| formula | space group | case | theory | net magnetic moment [μB per atom] | experiment |
|---|---|---|---|---|---|
| SrCaMnF6 | Aea2 | - | PBE+U | 0.0 | - |
| GaMn$_2$P$_3$ | P-6m2, #187 | at 9 GPa | DFT-LDA | 0.1 | - |
| Al$_3$Rh$_2$Mn$_3$ | P-6m2, #187 | - | GGA-PBEsol | 1.3 | - |
| rutile FeF$_2$ | P4$_2$/mnm, #136 | - | rSCAN | 0.0 | FeF2 (amorphous): saturation moment per atom = 1.3 μB (film, approximate; saturated at high field, below 21 K, magnetization) |
| Co$_3$Ir | P-6m2, #187 | biaxial ε$_∥$ = +2%, (0001) plane | DFT-LDA | 1.1 | - |
| ordered MnGa$_{0.6}$Al$_{0.4}$ | C2/m, #12 | AFM, alternating (010) planes | GGA-PBEsol | 0.0 | - |
| Ru$_2$ReSi | Fm-3m, #225 | - | GGA-PBE | 0.4 | - |
| ScMn5Sn2C2 | I4/mmm | -0.75% biaxial strain in the (110) plane | GGA-PBE | 1.5 | - |